Computed values

formula & space group & system & theory & remark & result \\
\hline
LiCa2AgP2 & P-6m2 & - & SevenNet-0 (machine-learned potential) & - & isotropic shear modulus μ (Hill approximation) 24.46 GPa; Young's modulus (Voigt–Reuss–Hill average) 64.51 GPa; stiffness matrix element C11 111.9 GPa; stiffness matrix element C12 62.31 GPa; stiffness matrix element C13 36.71 GPa; stiffness matrix element C33 68.21 GPa \\
La2Y2O4I3Br & I4mm & - & MACE-MPA-0+D3(BJ) (machine-learned potential) & - & isotropic shear modulus μ (Hill approximation) 24.67 GPa; Young's modulus (Voigt–Reuss–Hill average) 59.50 GPa; stiffness matrix element C11 121.2 GPa; stiffness matrix element C12 31.53 GPa; stiffness matrix element C13 18.21 GPa; stiffness matrix element C33 23.25 GPa \\
NbV8Mo & C2/m & - & MACE-MPA-0 (machine-learned potential) & - & isotropic shear modulus μ (Hill approximation) 36.67 GPa; Young's modulus (Voigt–Reuss–Hill average) 103.2 GPa; isotropic Poisson ratio (VRH) 0.407; polycrystalline longitudinal sound velocity 5.783 km s⁻¹; vt (polycrystal) 2.288 km s⁻¹; θD^el 319.2 K \\
KGeBiI6 & P312 & - & PET-OMat-S+D3(BJ) (machine-learned potential) & - & isotropic shear modulus μ (Hill approximation) 3.89 GPa; Young's modulus (Voigt–Reuss–Hill average) 10.67 GPa; stiffness matrix element C11 23.07 GPa; stiffness matrix element C12 14.18 GPa; stiffness matrix element C13 9.92 GPa; stiffness matrix element C33 14.98 GPa \\
oxygen (O) & Cmme & - & DFT (LDA) & - & isotropic shear modulus μ (Hill approximation) 7.33 GPa; Young's modulus (Voigt–Reuss–Hill average) 19.48 GPa; relative energy E_rel (reference: C2/m structure) -217.3 meV/atom; isotropic Poisson ratio (VRH) 0.329 \\
ReFe2Si3 & Cmmm & - & PET-OMat-S (machine-learned potential) & - & isotropic shear modulus μ (Hill approximation) 77.34 GPa; Young's modulus (Voigt–Reuss–Hill average) 201.3 GPa; isotropic Poisson ratio (VRH) 0.301; polycrystalline longitudinal sound velocity 6.070 km s⁻¹; vt (polycrystal) 3.237 km s⁻¹; θD^el 443.3 K \\
Ti4AuAsC2 & P-6m2 & - & MACE-MPA-0 (machine-learned potential) & - & isotropic shear modulus μ (Hill approximation) 55.08 GPa; Young's modulus (Voigt–Reuss–Hill average) 146.4 GPa; stiffness matrix element C11 253.4 GPa; stiffness matrix element C12 110.5 GPa; stiffness matrix element C13 108.3 GPa; stiffness matrix element C33 159.0 GPa \\
Y6Ir4AgAu & I4/mmm & in the unit cell of Y6Cu4AgAu & MACE-MPA-0 (machine-learned potential) & - & isotropic shear modulus μ (Hill approximation) 35.10 GPa; Young's modulus (Voigt–Reuss–Hill average) 92.96 GPa; stiffness matrix element C11 144.2 GPa; stiffness matrix element C12 62.73 GPa; stiffness matrix element C13 66.76 GPa; stiffness matrix element C33 115.4 GPa \\
Fe2CoGe & F-43m & - & MACE-MPA-0 (machine-learned potential) & - & isotropic shear modulus μ (Hill approximation) 79.00 GPa; Young's modulus (Voigt–Reuss–Hill average) 210.2 GPa; stiffness matrix element C11 258.9 GPa; stiffness matrix element C12 180.1 GPa; stiffness matrix element C44 125.4 GPa; isotropic Poisson ratio (VRH) 0.330 \\
Ba2Zn2Ge & C2/c & - & DFT-r2SCAN & doubtful: the cells may differ in a second way, such as a distortion that only some of them made, so their differences needn't come from the stated change & isotropic shear modulus μ (Hill approximation) 9.49 GPa; Young's modulus (Voigt–Reuss–Hill average) 25.66 GPa \\
HfCo2Al & P4/mmm & - & MACE-MPA-0 (machine-learned potential) & - & isotropic shear modulus μ (Hill approximation) 80.11 GPa; Young's modulus (Voigt–Reuss–Hill average) 208.5 GPa; stiffness matrix element C11 245.3 GPa; stiffness matrix element C12 138.4 GPa; stiffness matrix element C13 132.8 GPa; stiffness matrix element C33 276.3 GPa \\
YCo2Mg3 & P6/mmm & - & MACE-MPA-0 (machine-learned potential) & - & isotropic shear modulus μ (Hill approximation) 33.12 GPa; Young's modulus (Voigt–Reuss–Hill average) 83.52 GPa; stiffness matrix element C11 88.01 GPa; stiffness matrix element C12 39.57 GPa; stiffness matrix element C13 40.45 GPa; stiffness matrix element C33 109.5 GPa \\
Fe2Ru9Au & P4/mmm & - & PET-OMat-S (machine-learned potential) & - & isotropic shear modulus μ (Hill approximation) 149.0 GPa; Young's modulus (Voigt–Reuss–Hill average) 371.6 GPa; stiffness matrix element C11 387.2 GPa; stiffness matrix element C12 178.8 GPa; stiffness matrix element C13 172.6 GPa; stiffness matrix element C33 381.6 GPa \\
InGa3AsP3 & Amm2 & - & PET-OMat-S (machine-learned potential) & - & isotropic shear modulus μ (Hill approximation) 38.68 GPa; Young's modulus (Voigt–Reuss–Hill average) 96.93 GPa; isotropic Poisson ratio (VRH) 0.253; Vickers hardness predicted by an empirical model 5.841 GPa; polycrystalline longitudinal sound velocity 5.131 km s⁻¹; vt (polycrystal) 2.951 km s⁻¹ \\
Ag7Cu & C2/m & - & GFN1-xTB (tight binding) & - & isotropic shear modulus μ (Hill approximation) 21.55 GPa; Young's modulus (Voigt–Reuss–Hill average) 60.66 GPa; isotropic Poisson ratio (VRH) 0.407; polycrystalline longitudinal sound velocity 3.856 km s⁻¹; vt (polycrystal) 1.524 km s⁻¹; θD^el 195.1 K \\
CH2As4 & P1 & - & PET-OMat-S+D3(BJ) (machine-learned potential) & doubtful: it relaxed to a cell whose proportions differ from the given one's by over 8% & isotropic shear modulus μ (Hill approximation) 12.28 GPa; Young's modulus (Voigt–Reuss–Hill average) 29.57 GPa; isotropic Poisson ratio (VRH) 0.204 \\
Fe2AsTe & P63/mmc & - & MACE-MPA-0 (machine-learned potential) & - & isotropic shear modulus μ (Hill approximation) 19.07 GPa; Young's modulus (Voigt–Reuss–Hill average) 50.20 GPa; stiffness matrix element C11 98.95 GPa; stiffness matrix element C12 64.61 GPa; stiffness matrix element C13 33.02 GPa; stiffness matrix element C33 36.18 GPa \\
CdSnSTe & P2_1/m & - & PET-OMAD-S (machine-learned potential) & - & isotropic shear modulus μ (Hill approximation) 19.55 GPa; Young's modulus (Voigt–Reuss–Hill average) 52.23 GPa; isotropic Poisson ratio (VRH) 0.336; polycrystalline longitudinal sound velocity 3.506 km s⁻¹; vt (polycrystal) 1.742 km s⁻¹; θD^el 198.6 K \\
Sc4IrCo & P4/mmm & - & MACE-MPA-0 (machine-learned potential) & - & isotropic shear modulus μ (Hill approximation) 33.39 GPa; Young's modulus (Voigt–Reuss–Hill average) 86.29 GPa; stiffness matrix element C11 133.2 GPa; stiffness matrix element C12 41.01 GPa; stiffness matrix element C13 48.29 GPa; stiffness matrix element C33 89.58 GPa \\
HoNi3B2 & P6/mmm & - & MACE-MPA-0 (machine-learned potential) & not the ground state & isotropic shear modulus μ (Hill approximation) 105.4 GPa; Young's modulus (Voigt–Reuss–Hill average) 268.1 GPa; stiffness matrix element C11 342.1 GPa; stiffness matrix element C12 92.24 GPa; stiffness matrix element C13 141.8 GPa; stiffness matrix element C33 325.7 GPa \\
MoNb6Au & Amm2 & - & PET-MAD-S 1.6 (machine-learned potential) & - & isotropic shear modulus μ (Hill approximation) 46.31 GPa; Young's modulus (Voigt–Reuss–Hill average) 125.6 GPa; isotropic Poisson ratio (VRH) 0.357; polycrystalline longitudinal sound velocity 4.565 km s⁻¹; vt (polycrystal) 2.155 km s⁻¹; θD^el 277.0 K \\
CoPd5 & Amm2 & - & PET-OMat-S (machine-learned potential) & - & isotropic shear modulus μ (Hill approximation) 43.91 GPa; Young's modulus (Voigt–Reuss–Hill average) 120.6 GPa; isotropic Poisson ratio (VRH) 0.373; polycrystalline longitudinal sound velocity 4.426 km s⁻¹; vt (polycrystal) 1.991 km s⁻¹; θD^el 272.5 K \\
CdZn7S6Se2 & P3m1 & - & Stillinger-Weber (force field) & - & isotropic shear modulus μ (Hill approximation) 32.38 GPa; Young's modulus (Voigt–Reuss–Hill average) 85.75 GPa; stiffness matrix element C11 123.3 GPa; stiffness matrix element C12 58.27 GPa; stiffness matrix element C13 57.97 GPa; stiffness matrix element C33 138.2 GPa \\
SrPdSe & I4_1md & - & PET-OMat-S (machine-learned potential) & - & isotropic shear modulus μ (Hill approximation) 20.28 GPa; Young's modulus (Voigt–Reuss–Hill average) 54.59 GPa; stiffness matrix element C11 85.07 GPa; stiffness matrix element C12 35.75 GPa; stiffness matrix element C13 47.59 GPa; stiffness matrix element C33 107.7 GPa \\